formula; space group; system; method; remark; result
CH₂CH₂OH on Rh(111) precovered with C5HF6O2 (hfac) at 1.3 per nm²; -; 1.57 nm² cell, hfac: hexafluoroacetylacetonate; RPBE//rev-vdW-DF2; the same calculation in rev-vdW-DF2 missed its lab check on clean surfaces; E_form (ref. CH₄(g), H₂O(g), H₂(g)) 2.41 eV
reaction Zr(N(CH3)2)3(Cp)* → Zr(N(CH3)2)2(Cp)* + N(CH3)2* on Al-terminated D023-ZrAl3(110); -; -; r2SCAN+rVV10//rev-vdW-DF2; the same calculation in rev-vdW-DF2 missed its lab check; "forward activation barrier from the adsorbed reactant 0.20 eV; ETS − E(gas-phase reactant) -1.63 eV"
AlGa₃P₄; P4̄3m, No. 215; Mo dopant on an Al site, alloy with an ordered atomic arrangement; r²SCAN; -; "Q_Bader(Mo), q = +1 1.08 e; Q_Bader(Mo), q = 0 0.95 e; Q_Bader(Mo), q = -1 0.81 e"
hydroxylated α-cristobalite SiO₂(101) (4.9 OH/nm², single silanols); -; etch step (*CH2)Si(CH3)3 + HF(g) + H2O(g) → *CH3 + H2O(g) + SiF(CH3)3(g) (HF breaking the last Si-C back bond, with H2O as the proton's relay), supercell cross-section 1.63 nm²; r2SCAN+rVV10; not checked against measurements; "co-adsorption energy of the two reactant molecules (negative if bound) -1.46 eV; reaction energy from separated reactants to separated products -1.37 eV; ΔE (separated reactants → adsorbed products) -2.20 eV; combined desorption energy of the two volatile products 0.83 eV"
reaction Pt(Cp)* → Pt(cyclo[CCHCHCHCH])* + H* on Pt(111); -; -; RPBE//rev-vdW-DF2; "this method puts whole depositions too far uphill; an adsorbate's ring lies on the surface, and has nearly left its metal"; reaction energy at infinite separation of the adsorbed species 1.04 eV
HF-induced splitting of Ge(OH)-OGeOH (GeO model cluster) at its Ge–O bond with H₃O⁺ as co-reactant under aqueous conditions; -; associative reaction path, 1 M etchant as a preformed complex, 3 added explicit waters; ωB97M-V/SMD//B3LYP-D4; "this method missed its lab check; the change with temperature is unreliable"; "Δ‡G at 80 °C (greatest increase from the reactants or any preceding local minimum) 25.8 kJ/mol; log10 k (Eyring, per bond, k in s⁻¹, 80 °C, 1 M preassociated etchant) 9.0"
4H-CSi; P6₃mc, No. 186; H in an interstitial position adjacent to an Al dopant on a Si site, 4H polytype, charge 0, on the Si site with 4 C at 1.88 to 1.89 Å, atom: Al with 1 H at 1.71 Å and 3 C at 1.90 to 1.94 Å, part of the defect; PBEsol ΔSCF on r2SCAN geometries; such values missed their lab check, which had only other elements; Al 2p BE shift referenced to the aluminum-on-silicon defect with charge -1 1.20 eV
amorphous ternary oxide containing gallium and zinc in a mole ratio of 1 to 2; -; "O atom (bonded to 1 Ga and 2 Zn; 2.83 Å from the defect) at interstitial H (charge -1; as H on metal; nearest metals Zn at 1.7 Å, Ga at 1.7 Å, Ga at 2.7 Å, Zn at 2.8 Å and Zn at 3.1 Å)"; LAK on r2SCAN geometries; "such values missed their lab check; a learned potential made the glass; usually not the lowest form at this charge"; C_Q (e²qQ/h) of ¹⁷O 3.78 MHz
Si–O bond cleavage in SiF₃-OTi(OH)₃ (titanium silicate cluster model) by HF with H₃O⁺ in aqueous solution; -; associative reaction path, 1 M etchant as a preformed complex, 3 added explicit waters; LC-ωPBE-D3(BJ)/SMD//B3LYP-D4; "this method missed its lab check; includes the metal's uptake of water; the metal may hold too few waters; forms with a further bridge, which can be much lower, were left out"; Gibbs free energy change from the separated reactants to the product complex at 25 °C -27.3 kJ/mol
an adlayer of atomic I on Al/Ru-terminated RuAl(110); -; 1.01 nm² cell; rev-vdW-DF2; not checked against measurements; "mean reaction energy per adsorbate for forming the adlayer from I2(g), at 6.9 nm⁻² -1.82 eV; mean reaction energy per adsorbate for forming the adlayer from I2(g), at 7.9 nm⁻² -1.69 eV; mean reaction energy per adsorbate for forming the adlayer from I2(g), at 8.9 nm⁻² -1.38 eV"
reaction MoH2(EtCp)2* + O* → MoH2(cyclo[C(CHCH3)CHCHCHCH])(EtCp)* + OH* on Mo(110) precovered with 9.1 O per nm²; -; cell cross-section 1.75 nm^2; optB88-vdW//rev-vdW-DF2; "the same calculation in rev-vdW-DF2 missed its lab check on clean surfaces' barriers; an adsorbate's ring lies on the surface, and has nearly left its metal; a lower minimum lies just before the saddle"; activation barrier from reactants adsorbed at infinite separation 1.28 eV
reaction Sc(cyclo[CCHCHCHCH])(Me-amd)(Cp)* → Sc(Me-amd)(Cp)* + cyclo[CCHCHCHCH]* on Al/Sc-terminated Al3Sc(111); -; Me-amd: N,N'-dimethylacetamidinate; harmonic transition-state theory on optB88-vdW//rev-vdW-DF2; "the same calculation in rev-vdW-DF2 missed its lab check on barriers; an adsorbate's ring lies on the surface, and has nearly left its metal"; "log10 of the forward rate constant in s⁻¹ at 200 °C 6.7; log10 of the forward rate constant in s⁻¹ at 300 °C 7.6; log10 of the forward rate constant in s⁻¹ at 400 °C 8.3"